Q: What does r2SCAN on HSE06 geometries give for a Ca atom occupying an In lattice site (CaIn) in bixbyite In2O3 (charge 0, spin 1/2, on the In site with 6 O at a mean 2.18 Å, about C1 symmetry, nucleus: In with 6 O at 2.13 to 2.29 Å, 4.83 Å from the atom with the most spin) (remark: a lower, rearranged state exists; the isotropic part lacks core polarization)?
A: The isotropic hyperfine coupling constant a_iso for ¹¹⁵In is -70.6 MHz and the ¹¹⁵In dipolar hyperfine coupling T (A∥ = A_iso + 2T) is 1.82 MHz.

Task: estimate the r2SCAN on HSE06 geometries result for interstitial F in InGaZnO4 (space group P2/m) (Ga and Zn ordered in rows, charge 0, spin 1/2, about Cs symmetry, nucleus: In with 6 O at 2.16 to 2.25 Å, 5.15 Å from the atom with the most spin) (remark: the isotropic part lacks core polarization).
Answer: isotropic hyperfine coupling constant a_iso for ¹¹⁵In -8.87 MHz and ¹¹⁵In dipolar hyperfine coupling T (A∥ = A_iso + 2T) 0.13 MHz